| Formula | Symmetry | System | Theory | Remark | Result |
|---|---|---|---|---|---|
| SrZn3 | R-3m | - | DFT (PBEsol) | - | B_0 48 GPa |
| CsSr2O6I | R3 | - | r2SCAN meta-GGA | doubtful | directionally averaged hole effective mass (harmonic mean) 4.592 m₀ |
| (0 1 0)-oriented CdGePAs surface | Cc, monoclinic | 8.2 Å thick film | HSEsol | - | theoretical lowest direct band-gap energy E_dir 1.432 eV |
| BaSrCaAg3O6 | Cm, monoclinic | - | r2SCAN-L | - | cell volume per atom 15 Å^3/atom |
| Fe6AlIn3Si6 | P1, triclinic | - | MS2 | doubtful: it includes the strain energy of another functional's geometry | ΔE_mix vs. P-1 Fe3Al2Si3 and P-1 Fe3In2Si3 -0.414 meV per atom |
| ScPdAg | Cmcm, orthorhombic | neutral silver vacancy (VAg), 36-atom simulation cell, with respect to the elemental phases | r2SCAN meta-GGA | - | formation energy 0.9 eV |
| Sc3Ta2NbC6 | - | (010)-oriented film, film thickness ca. 14 Å, Miller–Bravais indices {11-20} in the hexagonal parent, Hf substitution at the outermost Sc positions | HSE06 hybrid DFT | - | density of states within about 0.2 eV of the Fermi energy 0.192 states/eV per atom |
| ZnSiO3 | Ibam, orthorhombic | substitutional manganese impurity at the silicon site (MnSi), on 1 of 8 sublattice sites | HSE06 hybrid DFT | - | theoretical widest band gap in the vicinity of the Fermi level 3.185 eV; theoretical highest occupied to lowest unoccupied eigenvalue gap 3.185 eV; M_tot per cell 3 μ_B; largest local magnetic moment (spin contribution) 2.511 μ_B |
| (0 0 1)-oriented Ni2SnAs surface | Pmmn, orthorhombic | 6.5 Å thick film | r2SCAN meta-GGA | - | specific surface energy 1.0 J m⁻² |
| Zr5In3 | P63/mcm | neutral In-on-Zr antisite (8-fold site), 32-atom cell | r2SCAN+SOC | - | density of states within about 0.4 eV of the Fermi energy 0.903 states/eV per atom |
| NbRh3 | Pm-3m | - | HSE12+SOC | - | density of states within about 0.2 eV of the Fermi energy 0.316 states/eV per atom; average Fermi velocity 7.430 10⁵ m/s |
| Y4Cu2ZnGa | R-3m, rhombohedral | - | MS1 | - | density of states within about 0.4 eV of the Fermi energy 0.740 states/eV per atom |
| Ru11Rh3 | P3m1, trigonal | - | r2SCAN meta-GGA | - | enthalpy of formation 0.0 eV/atom |
| (1 0 0)-oriented IrRh3 surface | I4/mmm, tetragonal | 9.5 Å thick film | r2SCAN meta-GGA | - | electron work function 5.2 eV |
| (1 1 0)-oriented Y5ScAl4 surface | P4/mmm, tetragonal | 7.5 Å thick film | PET-MAD-S 1.6 (machine-learned potential) | - | specific surface energy 1.2 J m⁻² |
| (0 1 0)-oriented NbFeGe surface | Pnma, orthorhombic | 9.5 Å thick film | HSE12s | - | net spin moment 0.9 Bohr magnetons per atom |
| (0001)-oriented RhCo3 surface | P63/mmc, hexagonal | 8.1 Å thick film | r2SCAN meta-GGA | - | electron work function 4.9 eV |
| HfZr2MoC4 | R3m | - | MACE-MPA-0 (machine-learned potential) | - | enthalpy of formation -0.7 eV/atom |
| Cd2ZnSSe2 | P3m1, trigonal | neutral selenium vacancy (VSe) (site 2 of 4), 36-atom simulation cell | r2SCAN meta-GGA | - | avg. 1NN radial relaxation around the defect (+ outward, − inward) -0.539 Å; maximum host-atom displacement 0.665 Å |
| Sc5IrNi4 | P4/mmm, tetragonal | - | HSE06 hybrid DFT | - | theoretical E_g 0.0 eV |
| CoAl3 | Cmcm, orthorhombic | neutral aluminum vacancy (VAl) (12-fold site), 24-atom simulation cell, Co-rich chemical potentials | DFT (PBEsol) | - | formation energy 1.4 eV |
| (1 0 1)-oriented La3Ti2N6 surface | I4/mmm, tetragonal | 3.9 Å thick film | r2SCAN meta-GGA | - | mean nearest-neighbour distance 2.062 Å; film thickness (nucleus to nucleus) 3.148 Å; separation of the closest pair of atoms 1.853 Å |
| (1 0 0)-oriented WRh3 surface | I4/mmm, tetragonal | 3.8 Å thick film | MACE-MPA-0 (machine-learned potential) | - | specific surface energy 2.4 J m⁻² |
| (1 1 0)-oriented Ru2GeSi surface | Fm-3m, cubic | 4.2 Å thick film | HSE06 hybrid DFT | doubtful: it includes the strain energy of another functional's geometry | specific surface energy 1.8 J m⁻² |
| MgRuCoSi | F-43m | (110) surface, 12.3 Å film | vdW-DF-cx | - | theoretical E_g 0.0 eV |
| Cs2TcBr6 | - | (110)-oriented film, thickness: approx. 11 Å, indexing: ordered cell | HSE03 | doubtful: the run may have ended in a false, metastable or unconverged electronic or spin state | electron work function 5.7 eV |
| RaCd2Sb2 | P-3m1, trigonal | - | DFT (PBEsol) | - | density of states within about 0.2 eV of the Fermi energy 0.047 states/eV per atom; G_VRH 14.15 GPa; VRH Young's modulus 38.03 GPa; C11 73.74 GPa; C12 26.13 GPa; C13 24.94 GPa |
| CdIn4Sb4S | R3m | (11-20) surface, 6.8 Å film | HSEsol | - | theoretical E_g 0.9 eV |
| YB6 | Pm-3m, cubic | substitutional fluorine impurity at the boron site (FB), on 1 of 24 sublattice sites | SG4 | doubtful: it includes the strain energy of another functional's geometry | substitution energy E_sub 0.0 eV |
| Sc3InO | Pm-3m | - | OFR2 | - | density of states within about 0.4 eV of the Fermi energy 0.723 states/eV per atom |
| (0 1 0)-oriented Mg2Cd2S3Se surface | Cm, monoclinic | 8.2 Å thick film | r2SCAN+D3(BJ)-ATM | - | IP 6.4 eV |
| HfMoSb4 | Cm, monoclinic | neutral antimony vacancy (VSb) (next to 1 Hf, 2 Mo and 3 Sb), 48-atom simulation cell, with respect to the elemental phases | HSE06 hybrid DFT | - | formation energy 2.3 eV |